Calculated properties

[r2SCAN meta-GGA] Cu4Pd3Ni (P4/mmm): formation energy = -0.1 eV per atom
[r2SCAN meta-GGA] AgRhF6 (P21/c): mean Bader charge (Ag) = 1.25 e, mean Bader charge (Rh) = 2.09 e, mean Bader charge (F) = -0.56 e
[r2SCAN meta-GGA] Bi4Pd2Ni (C2/m): unscreened plasma energy of free electrons = 5.54 eV, least unscreened plasma energy over polarisations = 4.82 eV, lowest plasmon = 15.01 eV, plasmonic quality −ε1/ε2 at 633 nm = 0.67, sunlight absorbed by an opaque piece = 27 %, daylight through a 10 nm film = 21 %
[r2SCAN+U] Co2Bi11O20 (P1): electron mass (at 16° from b) = 5.3 m_e, electron mass (at 18° from the normal to the bc plane) = 8.0 m_e, electron mass (at 18° from [10−1]) = 12 m_e
[r2SCAN meta-GGA] BaCaGe (P4/nmm): mean Bader charge (Ba) = 1.15 e, mean Bader charge (Ca) = 1.28 e, mean Bader charge (Ge) = -2.43 e
[r2SCAN+SOC] Cu2GaAlSe4 (I-4): valence split off energy = 0.12 eV, valence spin splitting = 3 meV, valence spin splitting coefficient α = 0.14 eV Å, conduction spin splitting = 0.00 meV
[r2SCAN meta-GGA] Mn4YLa3Si4 (P4mm): elastic constant (C11) = 147 GPa, elastic constant (C12) = 29.2 GPa, elastic constant (C13) = 42.9 GPa, elastic constant (C33) = 81.9 GPa, elastic constant (C44) = 46.8 GPa, elastic constant (C66) = 61.2 GPa
[r2SCAN meta-GGA] TiSc2N3 (I4/mmm): mean Bader basin volume (Sc) = 8.4 Å³, mean Bader basin volume (Ti) = 8.2 Å³, mean Bader basin volume (N) = 13.0 Å³
[r2SCAN meta-GGA] PtSrGeSi (Cmcm): states at the Fermi level = 0.39 per eV per atom
[r2SCAN meta-GGA] Au2FeZr6 (P-62m): permittivity at 633 nm (ε1) = -2.8, permittivity at 633 nm (ε2) = 20
[r2SCAN meta-GGA] Co3Ti2Mg (P4/mmm): magnetic moment = 0.2 μB per atom
[r2SCAN meta-GGA] Ag4MgCa5 (P4/mmm): elastic constant (C11) = 56.2 GPa, elastic constant (C12) = 26.3 GPa, elastic constant (C13) = 28.0 GPa, elastic constant (C33) = 46.4 GPa, elastic constant (C44) = 15.4 GPa, elastic constant (C66) = 16.2 GPa
[r2SCAN meta-GGA] Ru2NiSc4 (R-3m): interband ε2 (3 eV) = 15, interband ε2 (5 eV) = 12
[r2SCAN+U] Pu2HBr3 (C2/m): magnetisation = 0.83 T, spin polarisation at Fermi level = 100 %
[r2SCAN meta-GGA] ZnPdTi6 (Pm-3): log moment slope with log volume = 2.55, hydrostatic bulk modulus = 127 GPa
[r2SCAN meta-GGA] TiAg2I6O18 (R-3): electron effective mass = 2.30 electron masses